Simulation summary

| Compound | Symmetry | Case | Functional | out-of-plane strain normal to (001) [%] |
|---|---|---|---|---|
| strontium nickel silicide (SrNiSi) | P4/nmm | (001) plane strained biaxially by +1% | r2SCAN meta-GGA | -0.971 |
| GaAlN2 | P-4m2 | -0.8% biaxial strain in the (001) plane | r2SCAN meta-GGA | 0.866 |
| hafnium copper silicide (HfCuSi₂) | P4/nmm | (001) plane strained biaxially by +1.2% | r2SCAN meta-GGA | -1.215 |
| scheelite LuNbO4 | I41/a | -0.5% biaxial strain in the (001) plane | r2SCAN meta-GGA | 0.318 |
| Sr2MnSnO6 | I4/m | +2.4% biaxial strain in the (001) plane | HSE06 hybrid DFT | -1.559 |
| TaNb3Se2 | P4mm | +1.5% biaxial strain in the (001) plane | r2SCAN+D3(BJ) | -1.021 |
| ZrTa₃Si₄Te₄ | I4mm | (001) plane strained biaxially by +1.2% | r2SCAN+D3(BJ) | -0.946 |
| yttrium scandium indium nitride (YScIn₂N₄) | P4mm | (001) plane strained biaxially by -2% | HSE06 hybrid DFT | 1.938 |
| intermetallic RhSn₂ | I4/mcm | (001) plane strained biaxially by -1% | r2SCAN meta-GGA | 0.866 |
| Ta3Nb4 | I4/mmm | -1.6% biaxial strain in the (001) plane | r2SCAN meta-GGA | 1.978 |
| NbPd4 | I4/m | -1% biaxial strain in the (001) plane | r2SCAN meta-GGA | 1.350 |
| yttrium scandium vanadium oxide (YScV₂O₈) | I-4 | (001) plane strained biaxially by +1.5% | r2SCAN meta-GGA | -1.383 |